When a Ge atom (in GeH3; bonded to 3 H, and to N of the surface) of reacted GeH4 (split into GeH3 (on N) and H (on Ga)) on clean GaN(10-10) slab (1.01 nm⁻² coverage) is calculated with PBEsol ΔSCF on r2SCAN+rVV10 geometries (remark: not checked against measurements; a 3p hole stands in for the 3d one; other products may be lower), the ΔE_B(Ge 3d5/2) relative to Ge bound to 4 H in GeH4(g) is -0.87 eV.